* P-1 In4Sn3O12(001) on R-3m TlErS2(0001): r²SCAN+rVV10 work per unit area to separate the interface into two free surfaces 0.54 J/m2, shortest interfacial contact distance 2.38 Å, interface dipole 1.17 eV
* R3̄m PdCoO₂(011̄2)/P3̄1m barium antimonate (112̄0) stack: r²SCAN+rVV10 (remark: this method failed a lab check: work of separation) work per unit area to separate the interface into two free surfaces 1.40 J/m2
* Fd3̄m calcium pyrotantalate (100)/P2₁/c lanthanum oxyorthosilicate (100) stack: r²SCAN+rVV10 work per unit area to separate the interface into two free surfaces 1.64 J/m2, shortest interfacial contact distance 1.97 Å, interface dipole 1.24 eV
* P6₃/mcm Zr₅Al₃C(101̄0)/I4₁/amd titanium dioxide (112) stack: r²SCAN+rVV10 (remark: this method failed a lab check: work of separation) work per unit area to separate the interface into two free surfaces 1.72 J/m2
* R-3c GaBO3(10-14) on P21/c CaTiSiO5(100): r²SCAN+rVV10 work per unit area to separate the interface into two free surfaces 1.11 J/m2, shortest interfacial contact distance 1.93 Å, interface dipole 1.32 eV
* P4/mmm TiAlN₂(001) [rock salt (100)]/P2₁/c Ag₂SiS₃(001) stack: r²SCAN+rVV10 (remark: this method failed a lab check: work of separation) work per unit area to separate the interface into two free surfaces 0.94 J/m2
* P6₃/mmc cobalt(0001)/R3m Sb₂TeSe₂(0001) stack: r²SCAN+rVV10 (remark: this method failed a lab check: work of separation) work per unit area to separate the interface into two free surfaces 1.20 J/m2
* P4/mbm Nb₃Si₂(100)/P6₃mc cadmium selenide (101̄0) stack: r²SCAN+rVV10 (remark: this method failed a lab check: work of separation) work per unit area to separate the interface into two free surfaces 1.82 J/m2